When C2H4N2S2 in #14 is calculated with HSE06+D3(BJ), the calculated band gap is 3.17 eV. We ran HSE12s on PdCo2PtGe2 in #38 and found that its calculated band gap is 0.00 eV. We ran N12-SX on RhNi3Al4 in #123 and found that its calculated band gap is 0.00 eV. We ran HSE on LiSeAsS in #8 (-1% biaxial strain parallel to (100)) and found that its calculated band gap is 0.83 eV. When CdSnSSe in #186 is calculated with DD-RSH-CAM, the calculated band gap is 1.06 eV. We ran r²SCAN on Hf2Se3 in R-3 and found that its calculated band gap is 0.00 eV. When CaGeO3 wollastonite in P-1 (+2.4% biaxial strain in the (001) plane) is calculated with HSE12s, the calculated band gap is 5.52 eV. We ran r²SCAN on MnAl in #123 (+3% axial strain in the [110] direction) and found that its calculated band gap is 0.00 eV. We ran r²SCAN on ScCu2Zn in #123 (ordered P4/mmm structure with 67% unlike-atom pairs) and found that its calculated band gap is 0.00 eV. We ran GGA-PBEsol on Fe4CoPd2Ni in #139 (+2.4% biaxial strain parallel to (001)) and found that its calculated band gap is 0.00 eV. We ran SCAN on half-Heusler TiCoSb in F-43m and found that its calculated band gap is 1.23 eV. We ran evGW@r2SCAN on BiGa2FeO6 in R3 (on the lattice of BiIn2FeO6) and found that its calculated band gap is 3.53 eV. We ran HSE on TiMnIrRu in #216 and found that its calculated band gap is 0.00 eV. We ran HSE on Pt5Al6 in #71 and found that its calculated band gap is 0.00 eV. We ran PBEsol+D3(BJ) on GaB2As3 in #44 and found that its calculated band gap is 0.41 eV. When Ti2PtNiSi2 in #160 is calculated with HSE, the calculated band gap is 1.32 eV. When HgTa2O6 in #136 is calculated with GGA-PBEsol (remark: doubtful), the calculated band gap is 2.27 eV. In experiments on unstrained AlAs (F-43m), the band gap is 2.13 eV (indirect). We ran HSE06@PBE on zinc-blende AlAs (-1% biaxial strain parallel to (001)) and found that its calculated band gap is 2.01 eV. We ran MS-B86bl on rhombohedral LaFeO3 (+2% axial strain in the [11-20] direction) (remark: doubtful: the cells may differ in a second way, such as a distortion that only some of them made, so their differences needn't come from the stated change) and found that its calculated band gap is 0.00 eV. We ran r2SCAN0 on AgAuAl2S4 in #17 (with the lattice vectors of AgAuGa2S4) and found that its calculated band gap is 3.27 eV. When NaAlSiSe4 in #82 is calculated with AM05, the calculated band gap is 2.76 eV. When WN in #186 (+0.8% biaxial strain parallel to (0001)) is calculated with SCAN, the calculated band gap is 0.00 eV. We ran HSE on Ta2Pt2GeSi in Pmc21 and found that its calculated band gap is 0.00 eV. When Mg7S2Se2Te3 in #160 (-2.25% (11-20) biaxial strain, out-of-plane dimension fixed) is calculated with r²SCAN, the calculated band gap is 2.11 eV.